DFT results

Calculations on La2NiSb (space group Pnma, orthorhombic) (+1% uniaxial strain parallel to [001]) with PBEsol+DMFT yield a largest screened d-shell local moment in the paramagnetic phase of 0.064 μB, a maximum equal-time d-shell moment of 1.024 μB and a mass enhancement factor of 1.090.
Calculations on Co4Ga3Pb (space group P4/mmm, tetragonal) with PBEsol+DMFT yield a largest screened d-shell local moment in the paramagnetic phase of 0.337 μB, a maximum equal-time d-shell moment of 1.396 μB and a mass enhancement factor of 1.631.